Simulation summary

compound, theory, remark, valence offset (film less substrate) [eV], conduction offset (film less substrate) [eV]
P3221 SiO2(01-11) on P-4m2 InGaAs2(100) [zincblende (110)], r2SCAN+rVV10 with HSE06 band edges, -, -3.77, 3.54
R-3 MgPSe3(0001) on Fm-3m HfO2(111), r2SCAN+rVV10 with HSE06 band edges, -, 0.839, -1.59
Fm-3m NaBr(100) on R-3m RbHoSe2(10-11), r2SCAN+rVV10 with HSE06 band edges, 4f levels left out, -1.91, 0.868
Fm-3m AgBr(100) on I4/m Ba2CaWO6(001), r2SCAN+rVV10 with HSE06 band edges, -, 1.45, -0.847
Fm-3m KCl(100) on Pm-3m SrTiO3(100), r2SCAN+rVV10 with HSE06 band edges, -, -0.387, 2.87
I-42d CdSiAs2(101) on P-4m2 InGaAs2(100) [zincblende (110)], r2SCAN+rVV10 with HSE06 band edges, -, 0.000204, 0.895
P3221 SiO2(10-10) on R-3c NdAlO3(10-14), r2SCAN+rVV10 with HSE06 band edges, 4f levels left out, -1.59, 0.596
Fm-3m CdF2(111) on Cmcm La3TaO7(110), r2SCAN+rVV10 with HSE06 band edges, -, -2.21, -1.91
"Fm-3m CaF2(110) on R-3m KLaO2(10-14), lattice match 2", r2SCAN+rVV10 with HSE06 band edges, -, -3.41, 0.957
Fm-3m SrO(100) on Pnma Ca2Sn(001), r2SCAN+rVV10 with HSE06 band edges, -, -4.24, 0.151
"Pm-3m BaSnO3(110) on Pm-3m SrZrO3(110), fit 2", r2SCAN+rVV10 with HSE06 band edges, -, -0.385, -2.65
Fm-3m LiBr(110) on Immm Sr2PdO3(001), r2SCAN+rVV10 with HSE06 band edges, -, -0.404, 3.70